MACE-MPA-0 (machine-learned potential) gives the (0 0 1) KNaTe surface (space group Pnma) (18.5 Å thick) a surface energy of 0.29 J m-2.

GGA-PBEsol gives the (1 1 0) chalcopyrite ZnSiAs2 surface (7.9 Å thick) a surface energy of 0.75 J m-2.

r²SCAN predicts that the (10-11) GeBi2Se2Te2 surface (space group R-3m) (3.6 Å thick) (remark: doubtful: it includes the strain energy of another functional's geometry) has a surface energy of 0.32 J m-2.

GGA-PBE predicts that the (11-20) BaHfN2 surface (space group R3m) (3.6 Å thick) (remark: doubtful: it includes the strain energy of another functional's geometry) has a surface energy of 0.43 J m-2.

r²SCAN predicts that the (1 0 0) CoPtGeSi surface (space group P2_1) (4.8 Å thick) (remark: doubtful: it includes the strain energy of another functional's geometry) has a surface energy of 0.79 J m-2.

GGA-PBEsol gives the (10-10) surface of NaSrP (space group P-62m) (13.3 Å film) (remark: doubtful: it includes the strain energy of another functional's geometry) a surface energy of 0.73 J m-2.

WC gives the (101) surface of CuO (space group P42/mmc) (10.3 Å film) a surface energy of 0.95 J m-2.

GGA-PBE predicts that the (0 0 1) HfSnO4 surface (space group P2_1/c) (5.4 Å thick) has a surface energy of 1.21 J m-2.